First-principles data

r2SCAN+rVV10 gives Li2 Mn3 Te4 (space group #164) a density of 4.88 g/cm3, an energy above the lowest-energy combination of other phases of 39 meV atom⁻¹ and an E_coh of 3.36 eV/atom.